r²SCAN run on rock-salt HfN in Fm-3m finished: N(E) within ~0.2 eV of E_F = 0.298 states/eV per atom, average band velocity magnitude at E_F = 11.05 10⁵ m/s
optB88-vdW run on monoclinic Cu3Ag3Sn2Sb2 in #6 (remark: doubtful) finished: N(E) within ~0.2 eV of E_F = 0.411 states/eV per atom
GGA-PBEsol run on CoAl2 in Fm-3m finished: N(E) within ~0.2 eV of E_F = 0.624 states/eV per atom, average band velocity magnitude at E_F = 5.688 10⁵ m/s, Voigt–Reuss–Hill shear modulus = 53.10 GPa, Hill Young's modulus E_H = 139.7 GPa, elastic stiffness constant C11 = 204.1 GPa, elastic stiffness constant C12 = 86.78 GPa
BEEF-vdW run on tetragonal In3GaAs4 in #139, biaxial ε_∥ = +1.6%, (001) plane finished: N(E) within ~0.2 eV of E_F = 0.588 states/eV per atom
HSE06 run on trigonal TlGeP in #156 finished: N(E) within ~0.2 eV of E_F = 0.011 states/eV per atom
GGA-PBEsol run on rhombohedral Fe3C (iron carbide) in #167, spin-parallel state finished: N(E) within ~0.2 eV of E_F = 0.840 states/eV per atom, electron spin polarization in an energy window around E_F = -43.90 %, largest local magnetic moment (spin contribution) = 1.778 μ_B
GGA-PBEsol run on tetragonal MgLaIrGe2 in #119, +1.2% uniaxial strain parallel to [001] finished: N(E) within ~0.2 eV of E_F = 0.464 states/eV per atom, elastic strain energy = 1.136 meV per atom, σ (uniaxial, tension positive) = 1.654 GPa
OFR2 run on orthorhombic V4AlB5 in #38, external pressure of 1.5 GPa finished: N(E) within ~0.2 eV of E_F = 0.466 states/eV per atom
GGA-PBEsol run on V3Rh3Co2 in Immm, at 8 GPa finished: N(E) within ~0.2 eV of E_F = 1.108 states/eV per atom, electron spin polarization in an energy window around E_F = 0.75 %, largest local magnetic moment (spin contribution) = 0.329 μ_B
OFR2 run on trigonal LaPtGaO6 in #149 finished: N(E) within ~0.2 eV of E_F = 0.878 states/eV per atom
GGA-PBEsol run on rhombohedral TaW2N3 in #155 finished: N(E) within ~0.2 eV of E_F = 0.454 states/eV per atom, Voigt–Reuss–Hill shear modulus = 204.8 GPa, Hill Young's modulus E_H = 522.9 GPa, elastic stiffness constant C11 = 677.2 GPa, elastic stiffness constant C12 = 206.5 GPa, elastic stiffness constant C13 = 245.2 GPa
vdW-DF-cx run on D019 MoIr3 (remark: doubtful) finished: N(E) within ~0.2 eV of E_F = 0.669 states/eV per atom
AM05 run on La2YBiTe2 in Imm2, +2.4% uniaxial strain along [001] finished: N(E) within ~0.2 eV of E_F = 0.592 states/eV per atom
r²SCAN+SOC run on rhombohedral PuGa in #166 (remark: not the ground state) finished: N(E) within ~0.2 eV of E_F = 0.916 states/eV per atom, largest local magnetic moment (spin contribution) = 4.274 μ_B, magnitude of the largest atomic orbital magnetic moment = 0.901 μ_B
HSE06 run on trigonal Ni2AuIn2 in #156, external pressure of 16 GPa finished: N(E) within ~0.2 eV of E_F = 0.322 states/eV per atom
OFR2 run on tetragonal CeRu2As2 in #139 finished: N(E) within ~0.2 eV of E_F = 1.079 states/eV per atom, electron spin polarization in an energy window around E_F = 52.61 %, largest local magnetic moment (spin contribution) = 0.777 μ_B
mBEEF run on trigonal Pd2AuNiSn4 in #164 finished: N(E) within ~0.2 eV of E_F = 0.432 states/eV per atom
GGA-PBEsol run on hexagonal SnTe (tin telluride) in #194 finished: N(E) within ~0.2 eV of E_F = 0.187 states/eV per atom, average band velocity magnitude at E_F = 6.642 10⁵ m/s, energy per atom referenced to the I4/mmm structure = -12.14 meV per atom
r²SCAN run on tetragonal Ca2AlGaN2 in #99 (remark: doubtful: the k-mesh, or the interpolation on it, may be too coarse) finished: N(E) within ~0.2 eV of E_F = 0.137 states/eV per atom
HSE06 run on TiIr in P4/mmm, -0.8% uniaxial strain along [110] finished: N(E) within ~0.2 eV of E_F = 0.577 states/eV per atom, average band velocity magnitude at E_F = 5.845 10⁵ m/s, elastic strain energy = 0.583 meV per atom, σ (uniaxial, tension positive) = -1.583 GPa
GGA-PBEsol run on γ-TiAl in P4/mmm, +4.5% shear strain between [110] and [001] finished: N(E) within ~0.2 eV of E_F = 0.918 states/eV per atom, average band velocity magnitude at E_F = 3.651 10⁵ m/s, elastic strain energy = 12.04 meV per atom, shear stress σ_s = 5.428 GPa
r²SCAN run on RbCu4Bi3 in P4/mmm (remark: doubtful) finished: N(E) within ~0.2 eV of E_F = 0.261 states/eV per atom
TASK run on MAX-phase V2GaC, biaxial ε_∥ = +1%, (0001) plane finished: N(E) within ~0.2 eV of E_F = 0.556 states/eV per atom
LDA+SOC run on hexagonal Hf3IrAu2Al3 in #189 finished: N(E) within ~0.2 eV of E_F = 0.545 states/eV per atom